Relaxed structures from a DFT study of the aqueous oxidation of the Cd-Te bond of Cd(OH)(H2O)2-TeH (a cluster model of CdTe) by Br2; 3 further explicit waters, multistep oxidation

They can include metastable forms and fragments. Learned potentials proposed many of the starting structures.

The reactants' complex (2 Br, 1 Cd, 12 H, 6 O and 1 Te atoms, singlet), relaxed in B3LYP-D4 in a continuum of water:
22
pbc="F F F"
O 1.482 0.274 0.856
Cd -0.301 -0.799 1.454
O -1.268 -0.781 -0.723
O -1.572 1.177 1.835
Te -1.051 -2.991 2.879
Br -1.188 1.433 -1.984
Br -1.055 3.51 -3.146
O 0.359 -2.184 -2.215
O 0.547 2.719 1.187
O 2.392 -0.609 -1.443
H 2.18 0.115 1.509
H -2.177 -1.125 -0.724
H -0.726 -1.399 -1.309
H -0.913 1.894 1.631
H -1.787 1.277 2.775
H -2.657 -2.717 2.523
H 1.168 -1.651 -1.975
H 0.526 -3.076 -1.873
H 0.512 3.179 0.336
H 0.995 1.835 1.002
H 2.054 -0.239 -0.565
H 2.482 0.157 -2.029

The products' complex (2 Br, 1 Cd, 12 H, 6 O and 1 Te atoms, singlet), relaxed in B3LYP-D4 in a continuum of water:
22
pbc="F F F"
O -1.503 1.647 -1.24
Cd -1.07 -0.482 -1.985
O -0.929 -1.57 0.031
O 2.952 -1.924 -0.501
Te 1.089 0.971 1.536
Br 1.3 -0.404 -3.047
Br -3.19 -1.348 -3.177
O 3.394 0.033 1.3
O -2.657 -0.265 1.629
O -0.873 1.741 1.315
H -1.289 1.732 -0.262
H -2.445 1.865 -1.324
H -0.105 -1.254 0.456
H -3.485 -0.023 1.186
H 4.001 0.684 0.913
H 1.398 1.39 -0.043
H 2.43 -1.53 -1.23
H 3.297 -0.688 0.619
H -2.095 0.551 1.592
H -1.645 -1.185 0.611
H 2.352 -2.566 -0.089
H -0.926 2.625 1.711

An intermediate (2 Br, 1 Cd, 12 H, 6 O and 1 Te atoms, singlet), relaxed in B3LYP-D4 in a continuum of water:
22
pbc="F F F"
O -0.235 0.143 -1.654
Cd -0.115 -0.356 0.454
O 2.273 -0.665 0.224
O 0.341 1.796 1.253
Te -0.278 -2.328 2.538
Br 1.579 -3.901 1.168
Br -2.373 -0.952 3.792
O -0.034 2.752 -1.243
O 2.17 -0.46 -2.473
O -2.478 0.291 0.672
H -1.03 -0.222 -2.069
H 2.406 -0.608 -0.759
H 2.445 -1.596 0.452
H -0.332 2.084 1.889
H 0.185 2.334 0.43
H -1.457 -3.2 1.756
H -0.876 3.206 -1.397
H -0.191 1.797 -1.516
H 2.568 0.335 -2.858
H 1.208 -0.218 -2.284
H -3.017 -0.238 0.061
H -2.757 0.006 1.564

An intermediate (2 Br, 1 Cd, 12 H, 6 O and 1 Te atoms, singlet), relaxed in B3LYP-D4 in a continuum of water:
22
pbc="F F F"
O -2.341 1.251 -1.116
Cd -0.272 0.883 -0.886
O -0.173 -1.441 -0.861
O 0.258 0.914 1.38
Te 2.239 1.684 -1.96
Br 3.513 0.209 1.514
Br 2.227 4.08 -1.035
O -3.449 0.275 1.061
O 2.427 -2.015 -0.713
O -1.308 -1.273 1.784
H -2.495 2.195 -1.266
H -0.57 -1.866 -1.637
H 0.791 -1.707 -0.852
H 1.212 0.701 1.496
H -0.241 0.124 1.716
H 2.947 1.072 -0.522
H -3.076 0.68 0.214
H -4.254 -0.191 0.791
H 2.895 -1.807 -1.538
H 2.801 -1.391 -0.049
H -2.142 -0.784 1.565
H -0.99 -1.591 0.916

An intermediate (2 Br, 1 Cd, 12 H, 6 O and 1 Te atoms, singlet), relaxed in B3LYP-D4 in a continuum of water:
22
pbc="F F F"
O 0.842 0.109 1.905
Cd -0.142 0.062 -0.042
O -0.31 -2.327 -0.082
O -2.337 0.036 0.941
Te 2.262 0.064 -1.939
Br 3.494 2.05 -0.874
Br -0.024 2.552 -3.586
O 1.105 -2.455 2.202
O -1.409 -0.018 -2.058
O -0.413 2.443 -0.326
H -0.258 2.646 -1.28
H -1.233 -2.605 0.028
H 0.638 -2.718 3.009
H 0.144 -2.559 0.774
H -2.784 0.89 0.82
H 3.131 -1.028 -1.018
H 1.052 -1.436 2.173
H -2.272 -0.076 1.903
H -1.108 0.73 -2.63
H -2.348 0.158 -1.884
H 0.276 2.929 0.154
H 1.697 0.554 1.811

An intermediate (2 Br, 1 Cd, 12 H, 6 O and 1 Te atoms, singlet), relaxed in B3LYP-D4 in a continuum of water:
22
pbc="F F F"
O -1.076 0.21 0.858
Cd -0.378 -1.043 -0.765
O -0.837 -3.091 0.178
O 1.88 -1.274 -0.477
Te -0.8 -0.257 -3.44
Br -0.219 4.869 -1.082
Br -0.564 2.209 -2.578
O -1.523 -1.858 2.458
O 2.779 1.19 -0.123
O 0.6 2.291 1.001
H -1.939 0.575 0.609
H -1.131 -2.822 1.094
H -1.599 -3.534 -0.229
H 2.087 -1.78 0.325
H 2.273 -0.36 -0.337
H -2.456 -0.262 -3.254
H -0.858 -1.883 3.162
H -1.362 -0.998 1.961
H 2.924 1.62 -0.979
H 1.989 1.654 0.275
H -0.066 1.544 0.933
H 0.279 3.002 0.408

An intermediate (2 Br, 1 Cd, 12 H, 6 O and 1 Te atoms, singlet), relaxed in B3LYP-D4 in a continuum of water:
22
pbc="F F F"
O -1.334 -1.006 0.072
Cd 0.236 0.443 -0.487
O 0.26 -2.263 1.782
O 1.102 0.319 1.722
Te 1.91 -1.506 -2.019
Br 0.239 0.42 -3.463
Br 2.948 -3.39 -0.356
O 1.953 2.082 -0.719
O -1.172 2.289 -0.172
O -3.157 0.744 0.756
H -1.557 -1.532 -0.711
H 0.93 -2.731 1.256
H -0.397 -1.905 1.108
H 2.067 0.418 1.731
H 0.928 -0.638 1.925
H 0.579 -2.488 -2.177
H 1.915 2.538 -1.575
H 1.855 2.786 -0.056
H -1.999 1.878 0.205
H -0.829 2.878 0.519
H -2.547 -0.016 0.482
H -3.931 0.682 0.176

A reactant or product on its own (1 Br, 1 H and 1 Te atoms, singlet), relaxed in B3LYP-D4 in a continuum of water:
3
pbc="F F F"
Br -0.92 -1.303 -0.895
Te -0.133 0.996 -0.027
H 1.053 0.308 0.922
